DFT-PBEsol run on rock-salt columbium carbide, +1.6% equibiaxial strain in (111) (remark: without LO-TO splitting) finished: highest zone-center phonon frequency = 522 cm⁻¹ [expt.: unstrained NbC (Fm-3m): zone-centre TO phonon 17 THz, or 567 cm⁻¹ (zone-centre optical mode, TO and LO not distinguished)]